At the HSE06+rVV10 on r2SCAN+rVV10 geometries level, single Sn atom on free-standing ML 1T-ZrS$_{2}$ with a top-bottom S vacancy pair at the shortest possible separation (remark: the same calculation in r2SCAN+rVV10 missed its lab check; may not be converged; the empty opening is metastable) shows a saddle-point energy for passing through, measured from the free-atom limit of -2.69 eV and a ΔE$_{TS}$ for passing through the sheet (ref. adatom on pristine sheet) of -0.36 eV.